Calculated properties

* Al4As3Bi (Amm2): DFT (PBEsol) E_f -0.3 eV per atom
* Hf2ZrCN2 (P3m1), ε_[11-20] = +1.5%, uniaxial: DFT (PBEsol) V/N 12 Å3/atom
* Ag2ZnGeTe4 (I-42m): MACE-MPA-0 (machine-learned potential) VRH shear modulus G 10.64 GPa, E_VRH 29.08 GPa, second-order elastic constant C11 42.23 GPa, second-order elastic constant C12 30.84 GPa, second-order elastic constant C13 32.70 GPa, second-order elastic constant C33 51.41 GPa
* ZnInAlSeTe3 (P1): hybrid DFT (HSE06) calculated E_g (direct) 2.097 eV